Task: estimate the PW91 result for the (110) L21 Co2FeIn surface (6.2 Å thin film) (remark: doubtful: it includes the strain energy of another functional's geometry).
Answer: surface energy 1.7 J/m2

Q: What does PET-OMat-S (machine-learned potential) give for the (11-20) surface of Ti3Pt3Ge2Si (space group P3m1) (6.3 Å film)?
A: The surface energy is 1.9 J/m2.

Q: What does r2SCAN+rVV10 give for the (11-20) surface of TiWC2 (space group R-3m) (9.1 Å film)?
A: The work function is 4.2 eV.

Q: What does PET-OMat-S (machine-learned potential) give for the (001) GePtRuSi surface (space group #4) (14.8 Å thin film)?
A: The surface energy is 1.3 J/m2.

Task: estimate the HSE06 hybrid DFT result for HfO8Si2Sn (space group #2).
Answer: calculated bandgap 4.4 eV

Task: estimate the RPBE result for a Sc substitutional on Y in a sheet of CIY (1/8 substitution) (remark: doubtful: it includes the strain energy of another functional's geometry).
Answer: energy of substitution 0.5 eV

Task: estimate the MACE-MPA-0 (machine-learned potential) result for NbSi4W (space group #12).
Answer: ΔE_f -0.4 eV/atom

Task: estimate the HSE06@PBE result for an atomically thin sheet of boron nitride (space group #42) (2-layer stack).
Answer: ionisation energy 6.6 eV

Task: estimate the DFT-LDA result for Zr substituting for Ta in TiTaNbC3 (space group I4mm) (1 in 5).
Answer: density of electronic states g(E) within roughly 0.4 eV on either side of the Fermi level 0.316 states/eV per atom

Q: What does DFT (PBEsol) give for the (11-20) AlB2N3 surface (space group #156) (5.5 Å thin film)?
A: The calculated min. direct gap is 2.741 eV.

Q: What does DFT (PBEsol) give for N substituting for O (site 2 of 2) in Mg2SiO4 (space group P-3m1) (3.12% N)?
A: The net spin magnetization integrated over the cell is 1 Bohr magnetons and the highest spin moment of any atom is 0.490 Bohr magnetons.

Task: estimate the PBE0@PBE result for the (010) Al3BP4 surface (space group #8) (5.6 Å thin film).
Answer: electron affinity (EA) 4.2 eV

Q: What does CHGNet 0.3.0 (machine-learned potential) give for the (010) As2BaGa2 surface (space group #14) (9.9 Å thin film)?
A: The surface energy is 0.3 J/m2.

Task: estimate the DFT (PBEsol) result for a neutral Zn vacancy in zinc monoxide (space group #216) (supercell of 32 atoms).
Answer: mean outward relaxation of the nearest neighbours around the defect 0.169 Å and maximum host-atom displacement Δr_max 0.169 Å

Q: What does DFT-LDA give for the (110) zinc-blende mercury(II) selenide surface (4.3 Å thin film)?
A: The ionisation energy is 5.5 eV.
Measurements on HgSe (F-43m) find an ionisation energy of 5.8 eV (photoelectric threshold).

Q: What does SevenNet-l3i5+D3(BJ) (machine-learned potential) give for I at a substitutional site in trigonal tellurium (space group #152) (1/27 substitution) (remark: doubtful: it relaxed to a cell whose proportions differ from the given one's by over 8%)?
A: The energy of substitution is -0.5 eV.